Simulation summary

Calculations on La impurity in W2C in P-31m (rich limits from the elemental reference phases or the onset of spontaneous vacancy formation, neglecting secondary compound phases) with optB86b-vdW on r²SCAN geometries (remark: the same calculation in r2SCAN missed its lab check) yield an activation energy for W-vacancy-mediated diffusion at equilibrium under W-rich conditions, referenced to the most stable site of 3.69 eV and a Q (V_W mechanism, equilibrium, C-rich, from the most stable site) of 3.61 eV.

With r2SCAN, we obtain for dissolved Ga in WC in P-6m2 (rich limits set by the pure elements or spontaneous vacancies, ignoring other compounds) (remark: this method missed its lab check) an activation energy for W-vacancy-mediated diffusion at equilibrium under W-rich conditions, referenced to the most stable site of 9.02 eV, a Q (V_C mechanism, equilibrium, W-rich, from the most stable site) of 6.00 eV, a Q (V_W mechanism, equilibrium, C-rich, from the most stable site) of 8.56 eV and an activation energy for C-vacancy-mediated diffusion at equilibrium under C-rich conditions, referenced to the most stable site of 7.38 eV.